Formula, System, Theory, Remark, Result
"In2O3(111) (bixbyite, hydroxylated, bridging OH: 3.4 nm⁻²)", "F atom (in C5HF6O2; bonded to C; one of 6 alike) of reacted hexafluoroacetylacetone (enol) (split into C5HF6O2 (on In) and H (on O)), coverage 0.56 per nm²", r2SCAN on r2SCAN+rVV10 geometries, other products may be lower, "Bader charge of F (ground state) -0.68 e; Bader charge of F (with the core hole, counting its charge) 0.06 e; adsorbate's gain of Bader electrons with the core hole (which overstates the charge transfer) 0.11; range of the initial-state F 1s shifts over the like atoms (highest less lowest) 0.54 eV"
pristine monoclinic HfO2(001), "F atom (in C5HF6O2; bonded to C; F-C 1.32 Å; one of 2 alike) of reacted hexafluoroacetylacetone (enol) (split into C5HF6O2 (on Hf and O) and H (on O)), coverage 0.95 per nm²", r2SCAN on r2SCAN+rVV10 geometries, "the surface is metastable, as it has a lower form; other products may be lower", "Bader charge of F (ground state) -0.67 e; Bader charge of F (with the core hole, counting its charge) 0.06 e; adsorbate's gain of Bader electrons with the core hole (which overstates the charge transfer) 0.18; range of the initial-state F 1s shifts over the like atoms (highest less lowest) 0.10 eV"
clean (111) surface of palladium, "F atom (in F2N; bonded to N; one of 2 alike) of reacted NF3 (split into F2N (on Pd) and F (on Pd)), coverage 0.95 per nm²", r2SCAN on r2SCAN+rVV10 geometries, other products may be lower, "Bader charge of F (ground state) -0.35 e; Bader charge of F (with the core hole, counting its charge) 0.12 e; adsorbate's gain of Bader electrons with the core hole (which overstates the charge transfer) 0.64"
bare GaAs(110), "F atom (in F5W; bonded to W; F-W 1.89 Å; one of 4 alike) of the adsorbed product of the step WF6 → WF5* + F*, coverage 0.74 per nm²", r2SCAN on r2SCAN+rVV10 geometries, the product may have lower forms, Bader charge of F (ground state) -0.66 e; range of the initial-state F 1s shifts over the like atoms (highest less lowest) 0.42 eV